Computed values

## Ag1 Pd1 [Fd-3m, No. 227]
PBEsol results
energy per atom referenced to the CuPt-type structure: 1.03 meV per atom

## Au1 Pt1 [Pmmn, No. 59]
HSE06 results
remark: doubtful: it includes the strain energy of another functional's geometry
energy per atom referenced to the CuPt-type structure: 35.14 meV per atom